Calculated properties

At the rev-vdW-DF2 level, the reaction Rh(EtCp)(CO)2* → Rh(cyclo[C(CHCH3)CHCHCHCH])(CO)2* + H* on Rh(111) precovered with 10.2 H per nm² (1.57 nm² cell) (remark: this method missed its lab check on clean surfaces' barriers) shows an E_a from the adsorbed reactant of 0.56 eV, an apparent activation energy relative to the gas-phase reactant of -2.55 eV and an E_TS(covered) − E_TS(clean), both relative to the gas phase of 0.30 eV.